CuSeO₄ (copper selenate) (Pnma, no. 62), T = 600 K | r²SCAN | a-axis lattice thermal conductivity: 1.7 W/(m·K) | phonon thermal conductivity along b: 1.5 W/(m·K) | lattice thermal conductivity along the c axis: 1.3 W/(m·K)
AgMg₂InSe₄ (Cm, no. 8), T = 300 K | r2SCAN+rVV10 | lattice thermal conductivity: 1.1 W/(m·K) | kL (no isotope scattering): 1.1 W/(m·K) | phonon thermal conductivity κph in grains of size 100 nm: 0.91 W/(m·K) | lattice thermal diffusivity (D_lat): 0.73 mm²/s | CV: 1.46 MJ/(m³ K) | specific-heat-weighted anharmonic phonon linewidth in percent of frequency: 4.9
Cu₂WTe₄ (P4̄2m, no. 111), T = 600 K | r2SCAN+rVV10 | a-axis lattice thermal conductivity: 2.0 W/(m·K) | phonon thermal conductivity along b: 2.0 W/(m·K) | lattice thermal conductivity along the c axis: 0.49 W/(m·K)
CdZn4Se5 (R3m), at 300 K | r²SCAN | a-axis lattice thermal conductivity: 8.2 W/(m·K) | phonon thermal conductivity along b: 8.2 W/(m·K) | lattice thermal conductivity along the c axis: 5.5 W/(m·K)
PSe (C2/m), at 300 K | r2SCAN+rVV10 | a-axis lattice thermal conductivity: 0.88 W/(m·K) | phonon thermal conductivity along b: 13 W/(m·K) | lattice thermal conductivity along the c axis: 1.1 W/(m·K)
Cu4CoGe2S7 (C2), at 300 K | r²SCAN | a-axis lattice thermal conductivity: 8.0 W/(m·K) | phonon thermal conductivity along b: 7.8 W/(m·K) | lattice thermal conductivity along the c axis: 8.0 W/(m·K)
Ti2Ni2GaBi (I-42d), at 600 K | r²SCAN | a-axis lattice thermal conductivity: 4.4 W/(m·K) | phonon thermal conductivity along b: 4.4 W/(m·K) | lattice thermal conductivity along the c axis: 3.8 W/(m·K)
Ba₂Mg(BO₃)₂ (R3̄m, no. 166), T = 300 K | r²SCAN | lattice thermal conductivity: 3.2 W/(m·K) | kL (no isotope scattering): 3.3 W/(m·K) | phonon thermal conductivity κph in grains of size 100 nm: 2.8 W/(m·K) | lattice thermal diffusivity (D_lat): 1.4 mm²/s | CV: 2.29 MJ/(m³ K) | specific-heat-weighted anharmonic phonon linewidth in percent of frequency: 2.8